{"formula": "beta-Si3N4", "sg": "P63/m", "case": "interstitial B, charge +1, no free-carrier scattering, 1e20 defects/cm³, averaged over directions", "xc": "r²SCAN + T-matrix and Boltzmann transport", "remark": "this method missed its lab check on dopants that give free carriers; the defect's scattering is probably a little low; this method makes the pure crystal's conductivity far too high", "excess thermal resistivity at 300 K [m K/kW]": 4.2}